First-principles data

At the optB88-vdW level, orthorhombic K2TiO3 (Imm2) shows a directionally averaged hole effective mass (harmonic mean) of 2.442 m_e.
According to r2SCAN, monoclinic Nb2S5 (C2/c) has a directionally averaged hole effective mass (harmonic mean) of 0.577 m_e.
At the r2SCAN level, Sr2CdO2Br2 (C2/m) (remark: doubtful: two programs disagree under PBEsol) shows a directionally averaged hole effective mass (harmonic mean) of 2.151 m_e.
According to BLYP, rhombohedral TlGaCl6 (R-3) (remark: doubtful) has a directionally averaged hole effective mass (harmonic mean) of 1.008 m_e.
At the r2SCAN level, monoclinic BaZrSi2O7 (C2) (remark: doubtful) shows a directionally averaged hole effective mass (harmonic mean) of 2.069 m_e.
At the r2SCAN level, rhombohedral RaGa2H6 (R3m) (remark: doubtful) shows a directionally averaged hole effective mass (harmonic mean) of 1.313 m_e.
At the r2SCAN level, cubic Sr3NF3 (Pm-3m) shows a directionally averaged hole effective mass (harmonic mean) of 0.571 m_e, a Hill-averaged shear modulus G_H of 42.40 GPa, a Young's modulus (Voigt–Reuss–Hill average) of 104.5 GPa, an elastic stiffness coefficient c11 of 144.3 GPa and an elastic stiffness coefficient c12 of 25.55 GPa.
According to r2SCAN, orthorhombic ScAsO4 (Cmmm) has a directionally averaged hole effective mass (harmonic mean) of 1.806 m_e.
At the PBEsol level, rhombohedral RbIrS2 (R3m) shows a directionally averaged hole effective mass (harmonic mean) of 0.919 m_e, a Hill-averaged shear modulus G_H of 41.06 GPa, a Young's modulus (Voigt–Reuss–Hill average) of 104.6 GPa, an elastic stiffness coefficient c11 of 165.1 GPa and an elastic stiffness coefficient c12 of 60.21 GPa.
According to rVV10, monoclinic ZrPt2S2Se4 (C2/m) has a directionally averaged hole effective mass (harmonic mean) of 0.609 m_e.
According to AM05, cubic H8PNF2 (F-43m) has a directionally averaged hole effective mass (harmonic mean) of 2.461 m_e.
According to r2SCAN, rhombohedral RbTlSn2Cl6 (R3) (remark: doubtful: it relaxed to a cell whose proportions differ from the given one's by over 8%) has a directionally averaged hole effective mass (harmonic mean) of 1.383 m_e, a Hill-averaged shear modulus G_H of 1.93 GPa, a Young's modulus (Voigt–Reuss–Hill average) of 5.42 GPa, an elastic stiffness coefficient c11 of 17.70 GPa and an elastic stiffness coefficient c12 of 13.17 GPa.
According to PBEsol, Tl3BiSe3 (R3m) has a directionally averaged hole effective mass (harmonic mean) of 0.275 m_e, a Hill-averaged shear modulus G_H of 8.50 GPa, a Young's modulus (Voigt–Reuss–Hill average) of 22.70 GPa, an elastic stiffness coefficient c11 of 38.51 GPa and an elastic stiffness coefficient c12 of 13.60 GPa.
According to r2SCAN, orthorhombic InGaAl3P5 (Imm2) has a directionally averaged hole effective mass (harmonic mean) of 0.321 m_e.
According to r2SCAN+rVV10, rhombohedral CdZn4S4Te (R3m) has a directionally averaged hole effective mass (harmonic mean) of 0.315 m_e.
According to r2SCAN+D4+SOC, cubic Fr2NaTlF6 (Fm-3m) has a directionally averaged hole effective mass (harmonic mean) of 1.322 m_e.
At the BEEF-vdW level, LiGaSe2 (P-4m2) (remark: doubtful) shows a directionally averaged hole effective mass (harmonic mean) of 0.486 m_e.
According to PBEsol, monoclinic Sc2InAlGa2N6 (Pm) (remark: doubtful) has a directionally averaged hole effective mass (harmonic mean) of 0.687 m_e.
At the PBEsol level, cubic BaSiCl6 (Fm-3m) (remark: doubtful) shows a directionally averaged hole effective mass (harmonic mean) of 2.806 m_e.
According to r2SCAN+SOC, monoclinic Bi3AsS2Se4 (Cm) (remark: doubtful: the gap is so narrow that the bands may be inverted) has a directionally averaged hole effective mass (harmonic mean) of 0.304 m_e.
According to r2SCAN, trigonal RbKAgRhH6 (P3m1) (remark: doubtful) has a directionally averaged hole effective mass (harmonic mean) of 1.373 m_e.
At the r2SCAN level, InGaAl2Sb4 (Cm) shows a directionally averaged hole effective mass (harmonic mean) of 0.137 m_e.
At the rSCAN level, orthorhombic Al3PAsSb (Imm2) shows a directionally averaged hole effective mass (harmonic mean) of 0.268 m_e.
At the PBEsol level, rhombohedral Ca2AlBiO6 (R3) (remark: doubtful) shows a directionally averaged hole effective mass (harmonic mean) of 3.090 m_e.
According to MS-PBEl, tetragonal Rb2Li2SeTe (P4mm) (remark: doubtful) has a directionally averaged hole effective mass (harmonic mean) of 0.958 m_e.
According to LDA, CaMgIn2I6 (Pm) has a directionally averaged hole effective mass (harmonic mean) of 0.538 m_e.
According to LDA, tetragonal ordered Ga0.2Al0.8Sb (I-4m2) has a directionally averaged hole effective mass (harmonic mean) of 0.177 m_e.
According to LDA, orthorhombic GaAuO3 (Cmmm) (remark: doubtful) has a directionally averaged hole effective mass (harmonic mean) of 1.714 m_e.
At the r2SCAN level, RbAg2H3 (Immm) shows a directionally averaged hole effective mass (harmonic mean) of 0.491 m_e.
According to r2SCAN+D3(BJ), tetragonal NaLiCdTiO4 (I-4) has a directionally averaged hole effective mass (harmonic mean) of 2.808 m_e and a maximum zone-centre vibrational frequency of the computational cell of 741.0 1/cm.
According to rVV10, triclinic Y2Cl2I3Br (P1) has a directionally averaged hole effective mass (harmonic mean) of 1.089 m_e, a Hill-averaged shear modulus G_H of 4.97 GPa, a Young's modulus (Voigt–Reuss–Hill average) of 13.02 GPa and a polycrystalline Poisson's ratio ν (Hill average) of 0.309.
According to LDA, cubic LiYRhSb (F-43m) has a directionally averaged hole effective mass (harmonic mean) of 0.322 m_e.